{"compound": "Cu7Al", "space_group": "No. 139", "method": "r2SCAN", "average volume per atom [A^3/atom]": 11.8}
{"compound": "C2H6N4Se2", "space_group": "No. 14", "system": "at 4.5 GPa", "method": "rVV10", "average volume per atom [A^3/atom]": 9.8}